Calculated properties

Zn-doped wurtzite BeO with Zn on 50% of cation sites, unstressed, one Be$_{24}$Zn$_{24}$O$_{48}$ SQS, uniform polarity inversion across the flat-layer hexagonal state | HSE06 on r2SCAN+rVV10 geometries | computed band-gap energy (at the transition state) 4.1 eV
entrance-channel complex of the gas-phase NbF$_2$I$_3$ + HI → NbFI$_4$ + HF protolysis, calculated as a singlet | r2SCAN-D4//ωB97X-D3(BJ) (remark: not checked against measurements) | H − H(separated reactants) at 298 K -2.7 kJ/mol
PtSSe(Se-Pt-S)/SnS$_2$ in AbC BcA stacking, PtSSe on top and its atoms listed from the bottom, stacking notation starts at the bottom, capitals mark anions, common in-plane lattice imposed on the layers | optB86b-vdW (remark: not checked against measurements) | E$_v$ vs. top-surface vacuum level -6.501 eV | CB edge position vs. top vacuum level -6.030 eV
Hf$_2$Si$_2$O$_5$N$_2$ glass, reaction Hf-N + H2 → Hf-H + H-N of one molecule with one Hf-N bond, one 2.05 Å bond picked for low TS energy, with 4 O and 1 N on the attacked Hf and 1 Si and 2 Hf on the leaving N, whose other bonds make 99° and 122° with the reacting bond | PBE0-D3(BJ) on r2SCAN+rVV10 geometries (remark: not checked against measurements; a learned potential made the glass; the search is unsure in glasses with a metal) | energy of the pre-reaction complex relative to the gas-phase molecule and the bare glass 0.35 eV
reaction Sc(Me-amd)Cp2(g) + SiH3CH3(g) → ScSi(s) + 5/2 CpH(g) + 3/2 HCN(g) + 9/4 H2(g) + 1/4 N2(g) + CH4(g), Me-amd: N,N'-dimethylacetamidinate | r2SCAN+rVV10//rev-vdW-DF2 (remark: this method missed its lab check, putting depositions too far uphill) | electronic contribution to the reaction energy 6.27 eV | free energy change of the reaction at 200 °C, 1 bar of each gas 2.20 eV | free energy change of the reaction at 300 °C, 1 bar of each gas 1.47 eV | free energy change of the reaction at 400 °C, 1 bar of each gas 0.74 eV
hydroxylated monoclinic HfO2(-111), with 2.3 terminal OH and 2.3 bridging OH per nm², reaction O-H* + GeBr4 → O-GeBr3* + HBr (first ligand exchange), 1.31 nm² cell | HSE06-D3(BJ)//r2SCAN+rVV10 | computed band gap of the thin slab before the reaction step (surface states included) 5.93 eV | position of the slab's highest filled level on the vacuum scale prior to the reaction step -7.75 eV | lowest unoccupied eigenvalue of the slab prior to the step (E$_{vac}$ = 0) -1.82 eV
unmodified platinum (111), ordered monolayer of the thiol C6H5F9S (R-SH → RS* + ½ H2, R = 1H,1H,2H,2H-perfluorohexyl), coverage 3.75 molecules nm⁻², 1 per surface cell | BEEF-vdW on rev-vdW-DF2 geometries (remark: not checked against measurements) | monolayer formation energy per molecule from the uncoated substrate and the vapor (negative values favorable) -1.54 eV | work function of the bare surface 5.91 eV
Al7BN8 (space group Cm), interstitial Ru, an ordered alloy | HSE06 (remark: a lower state may be missing; this method missed its lab check) | most positive stable charge state 3 e
HI on Si-terminated tetragonal MoSi$_2$(112) with 5.6 preadsorbed I atoms per nm², 1.24 nm² surface supercell | RPBE//rev-vdW-DF2 (remark: the same calculation in rev-vdW-DF2 missed its lab check on clean surfaces; the surface itself rearranges; the search may have missed a lower arrangement of the layer) | surface binding energy of the adsorbate, E$_b$ (negative if bound) 0.09 eV
monoclinic ZrO$_2$ (space group P2$_1$/c, No. 14), point defect C$_{O}$, O sublattice position coordinated by 3 Zr atoms, mean separation 2.09 Å, total spin magnetization 2 μB (charge state +2), 1 μB (charge state +1), metastable state of the +2 defect | r2SCAN (remark: one charge is never the lowest (negative U); such values missed their lab check) | structural relaxation energy of the q = +2 state from the atomic positions of the q = +1 state 0.93 eV | Huang–Rhys factor in charge state +2, starting from the geometry of charge state +1 21 | ħω_eff, charge state q = +2, along the +2/+1 configuration coordinate 36 meV | structural relaxation energy of the q = +1 state from the atomic positions of the q = +2 state 0.89 eV | Huang–Rhys factor in charge state +1, starting from the geometry of charge state +2 20 | ħω_eff, charge state q = +1, along the +2/+1 configuration coordinate 36 meV
tetragonal ordered Mg$_{0.5}$Zn$_{0.5}$Se (space group P$\bar{4}$m2, No. 115), point defect Si$_{i}$, ordered alloy, chemical potentials referenced to the elemental phases | rev-vdW-DF2 with HSE06 band edges (remark: a lower state may be missing; not checked against measurements) | formation energy with the Fermi level at midgap 3.10 eV | energetically most favorable charge state, Fermi level halfway between VBM and CBM 2 e
second transition state for cleavage of the Si–O bond in the SiO$_2$ cluster model Si(OH)$_2$F-OSiH$_3$ by OH⁻ in water, 6 further explicit waters, etchant at 1 mol/L, associative path; at this point: H transfer | B3LYP-D4/C-PCM | d(Si–O) for the bond to the leaving group 1.664 Å | unsigned wavenumber of the imaginary mode 648 cm^-1
one Pb adatom on free-standing monolayer 1H-MoS$_2$ with a 21.8° pentagon-heptagon tilt boundary containing Mo-Mo bonds | rev-vdW-DF2 on r2SCAN+rVV10 geometries (remark: not checked against measurements) | permeation barrier across the sheet, referenced to the landing site 4.44 eV
O-site C with added H close to the a-HfO$_2$/a-InGaZnO$_4$ interface, 6.1 angstroms inside the InGaZnO$_4$ (amorphous) from interface 1 | HSE06 (remark: one site in one model; its depth differs with its charge) | net spin polarization N↑ − N↓ in charge state +4 1 Bohr magnetons | maximum Hirshfeld spin moment on a single atom (Zn), charge state +4 0.33 Bohr magnetons
Ta diffusion along the Σ9 (221)[1-10] symmetric tilt grain boundary in fcc Rh | r2SCAN (remark: this method missed its lab check) | E$_m$ of the Ta–vacancy complex on Rh sites, ∥ [1$\bar{1}$0] 1.25 eV | E$_m$ of the Ta–vacancy complex on Rh sites, ∥ [11$\bar{4}$] 1.34 eV | tantalum interstitial or interstitialcy migration barrier in the [1$\bar{1}$0] direction 1.10 eV | tantalum interstitial or interstitialcy migration barrier in the [11$\bar{4}$] direction 1.54 eV
bare cubic TaN(100), distorted, Si atom (bonded to 2 H and 2 N, and to N of the surface) of intact adsorbed SiH2(NEt2)2, coverage 0.65 per nm² | r2SCAN on r2SCAN+rVV10 geometries (remark: the thin slab distorts; the surface is metastable, as it has a lower form) | Q$_{Bader}$ of Si (ground state) 2.88 e | atoms-in-molecules (AIM) charge on Si with the core vacancy present and its charge counted 2.28 e | Bader electron gain ΔN of the adsorbate in response to core ionization (overestimates the transferred charge) 0.76
polar orthorhombic (Pca21) Hf$_{0.5}$Zr$_{0.5}$O$_2$ with Se on 6.25% of the anion sites, zero external stress, random alloy modelled by one Hf$_{16}$Zr$_{16}$O$_{60}$Se$_4$ SQS | PBEsol | average clamped static dielectric constant 28.7 | static dielectric constant along the long a axis at fixed strain 24.8 | strain-clamped static dielectric constant ε$_{bb}$ 28.1 | static dielectric constant along the polar c axis at fixed strain 33.2
wurtzite AlN (space group P63mc), C on N's site next to Y on Al's site, charge +3, atom: Al with 4 N at 1.81 to 2.28 Å and 1 C at 1.99 Å, 2.0 Å from the defect | r2SCAN | QTAIM atomic charge of Al in the ground state 2.39 e | Al Bader charge variation ΔQ with respect to the perfect lattice -0.01 e
reaction CoCp2* → Co(cyclo[CCHCHCHCH])(Cp)* + H* on Co/Si-terminated CoSi(100) precovered with 10.2 H per nm², 1.56 nm² surface supercell | optB88-vdW//rev-vdW-DF2 (remark: the same calculation in rev-vdW-DF2 missed its lab check on clean surfaces' barriers; includes a transfer of charge that depends on the cell, and is probably overstated) | barrier height from the adsorbed reactant to the transition state 0.60 eV
gas-phase reaction InH3(py) → InH3 + pyridine, py: pyridine | a collision-limit estimate on r2SCAN-D4//PBE0-D3(BJ) (remark: not checked against measurements) | log10 of an upper bound on the high-pressure rate constant in s⁻¹ at 200 °C 7.5 | log10 of an upper bound on the high-pressure rate constant in s⁻¹ at 300 °C 9.1 | log10 of an upper bound on the high-pressure rate constant in s⁻¹ at 400 °C 10.2
bilayer of GaSe-type Ga2SSe (S-Ga-Ga-Se from the bottom) on PtSe2 in AbC AccA stacking, stacking notation starts at the bottom, capitals mark anions, common in-plane lattice imposed on the layers | rev-vdW-DF2 (remark: not checked against measurements) | electrostatic potential step Δφ across the slab (vacuum above minus below) 407.4 mV | rigid-layer shear (C) mode frequency 15.2 cm^-1 | wavenumber of the rigid-layer breathing mode 24.8 cm^-1
short-circuited MoN(0001)/Hf$_{0.5}$Zr$_{0.5}$O$_2$(001)/MoN(0001) capacitor with a polar Pca2_1 film and Mo-terminated electrodes, 8-cation-layer film, cation-ordered, MoN electrodes (NiAs structure) strained to the film's lattice, monodomain, sharp interfaces, polarization referenced to the cubic fluorite phase | HSE06 band edges on the r2SCAN+rVV10 line-up (remark: this method missed its lab check; the electrode is strained by up to 8.1%) | electron SBH at the interface on the tail side of the polarization vector 1.70 eV | electron Schottky barrier height with polarization pointing toward the interface 2.66 eV | hole barrier height for polarization directed away from the interface 4.07 eV | depth of the valence-band maximum below the electrode Fermi level (P toward the interface) 3.12 eV
SiH$_2$Cl$_2$* → SiHCl$_2$* + H* on Si-terminated C54-TiSi$_2$(111) with preadsorbed CH$_3$CH(CH$_3$)O at 4.4 nm⁻², 1.36 nm² surface supercell | rev-vdW-DF2 (remark: this method missed its lab check on clean surfaces' barriers; the layer has a lower arrangement that the search missed; the surface itself rearranges; counts from the reactant's rearranged layer; the top may be too high, as its layer is in a higher form than the reactant's; the search may have missed a lower arrangement of the layer; getting through the layer probably has a higher barrier) | E$_{TS}$ relative to the gas-phase reactant 0.89 eV
thermal ALD of Al3Sc on Al/Sc-terminated Al3Sc(111) from Sc(MeCp)3, then AlH3(N(CH3)3), doses: 10 Pa for 2 s then 100 Pa for 10 s, with 5 s purges | a mean-field microkinetic model on rev-vdW-DF2 (worse than guessing on published processes) (remark: this model missed its lab check; growth from the precursor alone may be false; the precursor already loosens a ligand as it lands; the model has no sink for the precursor's carbon, so any that stays limits growth; saturation is unsure, as dense layers rebuild the surface; the cycles deposit an excess of the co-reactant's metal, with solid AlN favoured) | net Sc atom uptake per ALD cycle at 300 °C 0.0050 atoms/nm²